Q: What does r²SCAN+rVV10 give for a single Cu adatom on Ag(100)?
A: The shortest distance to an Ag atom at the transition state of the lowest-barrier hop is 2.45 Å, the transition-state height above the clean surface's topmost atom, for the lowest-barrier hop is 1.87 Å, the q_Bader(TS), lowest-barrier hop is 0.03 e and the magnitude of the Hirshfeld atomic spin population N↑ − N↓ of the adatom at the easiest hop's saddle point is 0.00 Bohr magnetons.